Simulation summary

r²SCAN+rVV10 predicts that a polar o-phase (Pca21) Hf0.5Zr0.5O2 (001) layer between two grounded Si-terminated CoSi2 (001) contacts (8 cation planes thick, ordered alloy, fluorite-type CoSi2 strained to fit the film, abrupt single-domain model, polarization counted from cubic fluorite, with 1/2 O removed and 1/2 N added for each outermost cation at its top interface, polarized toward the top interface, at the interface that the polarization points away from) (remark: not checked against measurements; the electrode is strained by up to 5.1%) has an area-normalised count of contacts from film hafnium to electrode silicon of 11.4 per nm², a minimum distance between Hf in the film and Si in the electrode of 3.24 Å and an average Hf(film)–Si(electrode) bond length of 3.34 Å.